DFT results

We ran rSCAN on NaMg2GaO4 (I-42m) and found that its calculated band-gap energy is 3.72 eV.
We ran HSE03+SOC on ordered Ta0.25Nb0.75As0.5P0.5 (Cm) (-3.6% (001) biaxial strain) and found that its calculated band-gap energy is 0.00 eV.